Calculated properties

compound & symmetry & case & method & remark & result & lab value \\
\hline
Lu4Sb2BiAs & R3m & R3m-type order, 20% pairs of dissimilar atoms & DFT-PBEsol & - & volume 26.1 A^3/atom & - \\
NiAs-type ScTe & - & - & DFT (r2SCAN) & - & unit cell dimension a 4.142 angstrom; unit-cell parameter c 6.931 angstrom; volumetric mass density 5.565 g/cm³; mean nearest-neighbour distance 2.953 angstrom; shortest Te–neighbor distance in the first coordination shell 2.953 angstrom; maximum distance from Te to its first-shell neighbors 2.953 angstrom & a = 4.12, c = 6.748 Å (NiAs type), density 5.65 g/cm³ (hexagonal, 298 K) \\
BaCoC2O6 & R-3m & AFM, alternating (10-10) planes & hybrid DFT (HSE06) & - & max. atomic spin moment m_s 2.715 μB & - \\
MoP & P63/mmc & +1% biaxial strain parallel to (0001) & PET-OMat-S (machine-learned potential) & - & lowest zone-center optical phonon frequency (negative if imaginary) 161.0 1/cm & - \\
Sc2In3Ga2N7 & I4mm & external pressure of 4 GPa & DFT-PBEsol & - & volume 11.2 A^3/atom & - \\
CsKPdSi2 & P3m1 & at the lattice parameters of CsRbPdSi2 & DFT (r2SCAN) & - & VRH shear modulus G 7.94 GPa; modulus of elasticity (Hill average) 20.64 GPa; elastic stiffness coefficient c11 16.36 GPa; elastic stiffness coefficient c12 6.96 GPa; elastic stiffness coefficient c13 2.39 GPa & - \\
PrRhNiSnSb & P4/nmm & - & PET-OMat-S (machine-learned potential) & - & VRH shear modulus G 42.90 GPa; modulus of elasticity (Hill average) 113.2 GPa; elastic stiffness coefficient c11 154.3 GPa; elastic stiffness coefficient c12 58.66 GPa; elastic stiffness coefficient c13 93.32 GPa; elastic stiffness coefficient c33 149.5 GPa & - \\
PbS & Cmcm & external pressure of 4 GPa & HSE06+BSE & - & median ħω of optical transitions 3.177 eV & - \\
Zr2V2Ge3 & C2/m & - & N12 & doubtful: it includes the strain energy of another functional's geometry & formation energy -0.50 eV atom⁻¹ & - \\
MgPb4SSe4 & I4/m & external pressure of 3 GPa & DFT-PBEsol & - & electron band mass 0.19 m_e & - \\
Tl2PdF3Br & Amm2 & - & hybrid DFT (HSE06) & - & unit cell dimension a 3.900 angstrom; lattice parameter b 10.07 angstrom; unit-cell parameter c 8.445 angstrom; volumetric mass density 6.526 g/cm³; mean nearest-neighbour distance 2.296 angstrom; shortest Pd–neighbor distance in the first coordination shell 1.968 angstrom & - \\
Mg6S3SeTe2 & Cm & - & PBE0 & - & theoretical energy band gap 3.33 eV & - \\